DFT results

crystal; case; functional; remark; defect-induced shift in the Si 2p binding energy of the same atom [eV]
SiO2 on Si(110) (model 2); "Si atom (bonded to 3 Si at 2.30 to 2.36 Å; 0.0 Å from the defect's centre; 1.8 Å into the Si from the interface) at a Si dangling bond (backed by three Si, a centre of the Pb family) (charge -1; 1.8 Å into the Si from the interface) in a stack"; r2SCAN ΔSCF on HSE06 geometries; "atoms' shifts narrowly missed their lab check; one small model of the interface; the frozen core made Si's shifts 12% too large in test molecules"; -1.47